formula, system, method, remark, result
polar orthorhombic (Pca21) HfO2 with Si on 6.25% of the cation sites, "(111) film at -2% biaxial strain, one quasi-random Hf30Si2O64 cell, uniform polarization reversal with the polar and spacer layers swapping roles", r2SCAN+rVV10, not checked against measurements; another path to the same state is lower, barrier height for polarization switching 30.3 meV per formula unit
w-GaN:Y with Y at 16.7% of cation sites, "-3% biaxially strained (0001) film, disorder represented by a single Ga40Y8N48 SQS, concerted polarization flip through the flat-layered hexagonal structure", r2SCAN meta-GGA, not checked against measurements, "barrier height for polarization switching 531.0 meV per formula unit; ΔE(reversed − initial), same dopant site occupancy 4.5 meV per formula unit"
polar orthorhombic (Pca21) HfO2 with C on 3.12% of the cation sites, "stress-free, one quasi-random Hf31CO64 cell, uniform polarization reversal with the polar and spacer layers swapping roles", DFT (PBEsol), not checked against measurements, "barrier height for polarization switching 101.6 meV per formula unit; ΔE(reversed − initial), same dopant site occupancy 59.3 meV per formula unit; half the switched polarization along c 48.1 μC/cm2"
w-GaN:Er with Er at 25% of cation sites, "cell relaxed to zero stress, single Ga36Er12N48 SQS, all units switched together via the layered hexagonal phase", HSE06 on r2SCAN+rVV10 geometries, not checked against measurements, barrier height for polarization switching 315.9 meV per formula unit
Ca-doped polar orthorhombic Hf0.5Zr0.5O2 (Pca2₁) with Ca on 3.12% of cation sites and charge-compensating vacancies on 1.56% of O sites, "(111) thin film, in-plane biaxial strain -2%, one Zr16Hf15CaO63 quasirandom supercell, homogeneous ferroelectric switching with the path passing through the tetragonal polymorph", HSE06 on r2SCAN+rVV10 geometries, not checked against measurements; the tetragonal structure is distorted, barrier height for polarization switching 41.4 meV per formula unit
polar Pca2₁ phase of ZrO2 with 25 cat.% Ti, "σ = 0, Zr24Ti8O64 SQS (one configuration), lowest path found for P reversal of 32 f.u., no constraint on the path", r2SCAN+rVV10, not checked against measurements; may be too low, barrier height for polarization switching 14.1 meV per formula unit
polar orthorhombic (Pca21) ZrO2 with C on 3.12% of the cation sites, "stress-free, one quasi-random Zr31CO64 cell, uniform polarization reversal with oxygen crossing the cation planes, through Pbcm", HSE06 on r2SCAN+rVV10 geometries, not checked against measurements, barrier height for polarization switching 222.9 meV per formula unit
"polar orthorhombic (Pca21) HfO2 with Al on 6.25% of the cation sites and compensating vacancies on 1.56% of the O sites, with the dopants filling adjacent cation planes in turn, normal to the polar phase's b axis", "stress-free, Hf30Al2O63 cell, uniform polarization reversal with oxygen crossing the cation planes, through Pbcm", DFT (PBEsol), not checked against measurements, "barrier height for polarization switching 174.1 meV per formula unit; ΔE(reversed − initial), same dopant site occupancy 0.0 meV per formula unit; half the switched polarization along c 73.8 μC/cm2"
Ba-doped polar orthorhombic HfO2 (Pca2₁) with Ba on 9.38% of cation sites and charge-compensating vacancies on 4.69% of O sites, "fully relaxed, one Hf29Ba3O61 SQS, uniform shift-across (SA) switching path through Pbcm, O passing through the cation planes", DFT (PBEsol), not checked against measurements; a more distorted form of the stress-free polar phase is lower; includes an atom's hop to another site, "barrier height for polarization switching 102.2 meV per formula unit; ΔE(reversed − initial), same dopant site occupancy -59.2 meV per formula unit; half the switched polarization along c 65.3 μC/cm2"
w-Al0.75Sc0.25N with Zn at 18.8% of the metal sites and charge-balancing vacancies at 6.25% of the N sites, "cell relaxed to zero stress, single Al27Sc12Zn9N45 SQS, all units switched together via the layered hexagonal phase", DFT (PBEsol), not checked against measurements, "barrier height for polarization switching 45.7 meV per formula unit; ΔE(reversed − initial), same dopant site occupancy -5.6 meV per formula unit"
polar orthorhombic (Pca21) HfO2 with Mn on 6.25% of the cation sites and compensating vacancies on 3.12% of the O sites, "stress-free, one quasi-random Hf30Mn2O62 cell, lowest unconstrained path found for polarization reversal in 32 formula units", r2SCAN+rVV10, not checked against measurements, barrier height for polarization switching 32.4 meV per formula unit
hexagonal wurtzite AlN with a cation-site Ca fraction of 4.17% and an anion-site O fraction of 4.17%, "cell relaxed to zero stress, single Al46Ca2N46O2 SQS, all units switched together via the layered hexagonal phase", HSE06 on r2SCAN+rVV10 geometries, not checked against measurements, barrier height for polarization switching 212.5 meV per formula unit
Ba-doped polar orthorhombic HfO2 (Pca2₁) with Ba on 3.12% of cation sites and charge-compensating vacancies on 1.56% of O sites, "(111) film, biaxial strain ε = +1%, one Hf31BaO63 quasirandom cell, lowest-lying unconstrained +P to −P path found, 32 f.u.", HSE06 on r2SCAN+rVV10 geometries, not checked against measurements, barrier height for polarization switching 63.3 meV per formula unit
polar orthorhombic (Pca21) Hf0.5Zr0.5O2 with La on 6.25% of the cation sites and F on 3.12% of the anion sites, "fully relaxed, one Hf15Zr15La2O62F2 SQS, uniform shift-across (SA) switching path through Pbcm, O passing through the cation planes", DFT (PBEsol), not checked against measurements, "barrier height for polarization switching 149.5 meV per formula unit; ΔE(reversed − initial), same dopant site occupancy 6.7 meV per formula unit; half the switched polarization along c 66.7 μC/cm2"
polar orthorhombic (Pca21) HfO2 with Er on 6.25% of the cation sites and compensating vacancies on 1.56% of the O sites, "stress-free, one quasi-random Hf30Er2O63 cell, uniform polarization reversal with oxygen crossing the cation planes, through Pbcm", DFT (PBEsol), not checked against measurements, "barrier height for polarization switching 165.6 meV per formula unit; ΔE(reversed − initial), same dopant site occupancy 2.8 meV per formula unit; half the switched polarization along c 67.0 μC/cm2"
polar orthorhombic (Pca21) HfO2 with Ce on 12.5% of the cation sites, "stress-free, one quasi-random Hf28Ce4O64 cell, uniform polarization reversal through the tetragonal structure", DFT (PBEsol), not checked against measurements, "barrier height for polarization switching 53.4 meV per formula unit; ΔE(reversed − initial), same dopant site occupancy 3.2 meV per formula unit; half the switched polarization along c 48.8 μC/cm2"
polar Pca2₁ phase of HfO2 with 6.25 cat.% Ce, "(111) layer under equibiaxial strain of +3%, one Hf30Ce2O64 special quasi-random cell, domain-wall-free switching through Pbcm with oxygen displaced across the cation layers", DFT-LDA, not checked against measurements, "barrier height for polarization switching 181.9 meV per formula unit; ΔE(reversed − initial), same dopant site occupancy -9.9 meV per formula unit; half the switched polarization along c 74.6 μC/cm2"
Mg-doped polar orthorhombic ZrO2 (Pca2₁) with Mg on 3.12% of cation sites and charge-compensating vacancies on 1.56% of O sites, "(111) film, -3% biaxial strain, Zr31MgO63 SQS cell, homogeneous polarization switching with polar and spacer layers interchanged", r2SCAN+rVV10, not checked against measurements, "barrier height for polarization switching 34.2 meV per formula unit; ΔE(reversed − initial), same dopant site occupancy 31.6 meV per formula unit; half the switched polarization along c 53.4 μC/cm2; out-of-plane spontaneous polarization 32.3 μC/cm2"
wurtzite GaN with charge-compensating vacancies on 2.08% of cation sites and 2.08% of N sites, "Ga47N47 cell at zero stress, most favorable ferroelectric switching path found without constraints in 48 formula units", HSE06 on r2SCAN+rVV10 geometries, not checked against measurements, barrier height for polarization switching 94.0 meV per formula unit
Hf0.5Zr0.5O2 (Pca2₁), "(111) film, biaxial strain ε = -3%, one Hf16Zr16O64 quasirandom cell, lowest-lying unconstrained +P to −P path found, 32 f.u.", DFT (PBEsol), not checked against measurements; the path passes a structure below both polar states, barrier height for polarization switching 19.9 meV per formula unit
Pb-doped polar orthorhombic HfO2 (Pca2₁) with Pb on 3.12% of cation sites and charge-compensating vacancies on 1.56% of O sites, "stress-free boundary conditions, one quasirandom Hf31PbO63 simulation cell, whole-cell polarization switching that swaps polar and spacer layers", DFT (PBEsol), not checked against measurements; another path to the same state is lower, barrier height for polarization switching 93.3 meV per formula unit
wurtzite AlN with Be on 16.7% of the cation sites and Hf on 16.7% of the cation sites, "stress-free, one quasi-random Al32Be8Hf8N48 cell, uniform polarization reversal through the layered hexagonal structure", DFT (PBEsol), not checked against measurements, "barrier height for polarization switching 132.3 meV per formula unit; ΔE(reversed − initial), same dopant site occupancy -3.3 meV per formula unit; half the switched polarization along c 117.8 μC/cm2"
"(Ca, Hf)-codoped w-Al0.75Sc0.25N with Ca on 2.08% and Hf on 2.08% of cation sites", "σ = 0, Al34Sc12HfCaN48 SQS (one configuration), lowest path found for P reversal of 48 f.u., no constraint on the path", r2SCAN meta-GGA, not checked against measurements, barrier height for polarization switching 71.8 meV per formula unit
HfO2 (Pca2₁), "film orientation (011), biaxial strain +3%, switching mode uniform, path via tetragonal", DFT (PBEsol), not checked against measurements; the tetragonal structure is distorted, barrier height for polarization switching 56.5 meV per formula unit; half the switched polarization along c 44.7 μC/cm2
w-Al0.67Sc0.33N:Gd with Gd at 12.5% of cation sites, "σ = 0, Al26Sc16Gd6N48 SQS (one configuration), lowest path found for P reversal of 48 f.u., no constraint on the path", r2SCAN+rVV10, not checked against measurements, barrier height for polarization switching 53.6 meV per formula unit
polar orthorhombic (Pca21) HfO2 with Nb on 6.25% of the cation sites and N on 3.12% of the anion sites, "unstressed, one Hf30Nb2O62N2 SQS, uniform polarization inversion, polar → tetragonal → reversed polar", DFT (PBEsol), not checked against measurements; the tetragonal structure is distorted, "barrier height for polarization switching 73.5 meV per formula unit; ΔE(reversed − initial), same dopant site occupancy -3.0 meV per formula unit; half the switched polarization along c 54.1 μC/cm2"
polar orthorhombic (Pca21) HfO2 with Sc on 12.5% of the cation sites and F on 6.25% of the anion sites, "σ = 0, Hf28Sc4O60F4 SQS (one configuration), lowest path found for P reversal of 32 f.u., no constraint on the path", DFT (PBEsol), not checked against measurements, barrier height for polarization switching 48.0 meV per formula unit
"w-ZnO with 25% Mg on the cation sublattice, ordered as complete columns parallel to c", "Zn36Mg12O48 cell at zero stress, most favorable ferroelectric switching path found without constraints in 48 formula units", r2SCAN+rVV10, not checked against measurements, barrier height for polarization switching 61.6 meV per formula unit
Ga-doped polar orthorhombic Hf0.5Zr0.5O2 (Pca2₁) with Ga on 6.25% of cation sites and charge-compensating vacancies on 1.56% of O sites, "(001) layer under equibiaxial strain of -1%, one Hf15Zr15Ga2O63 special quasi-random cell, domain-wall-free switching through Pbcm with oxygen displaced across the cation layers", DFT (PBEsol), not checked against measurements, "barrier height for polarization switching 135.6 meV per formula unit; ΔE(reversed − initial), same dopant site occupancy 7.4 meV per formula unit; half the switched polarization along c 69.7 μC/cm2"
polar orthorhombic (Pca21) HfO2 with Sc on 12.5% of the cation sites and Ta on 12.5% of the cation sites, "unstressed, one Hf24Sc4Ta4O64 SQS, uniform polarization inversion, polar → tetragonal → reversed polar", HSE06 on r2SCAN+rVV10 geometries, not checked against measurements; the tetragonal structure is distorted, barrier height for polarization switching 75.4 meV per formula unit
polar orthorhombic (space group No. 29) Hf0.5Zr0.5O2 co-substituted with Al (6.25% of cation sites) and Ge (3.12% of cation sites) plus compensating O-site vacancies (1.56% of O sites), "fully relaxed, one Zr15Hf14Al2GeO63 SQS, uniform shift-across (SA) switching path through Pbcm, O passing through the cation planes", r2SCAN meta-GGA, not checked against measurements, "barrier height for polarization switching 176.8 meV per formula unit; ΔE(reversed − initial), same dopant site occupancy 12.1 meV per formula unit; half the switched polarization along c 80.8 μC/cm2"
w-GaN:In with In at 33.3% of cation sites, "-3% biaxially strained (0001) film, disorder represented by a single Ga32In16N48 SQS, concerted polarization flip through the flat-layered hexagonal structure", DFT-LDA, not checked against measurements, "barrier height for polarization switching 632.4 meV per formula unit; ΔE(reversed − initial), same dopant site occupancy 0.1 meV per formula unit; half the switched polarization along c 140.1 μC/cm2"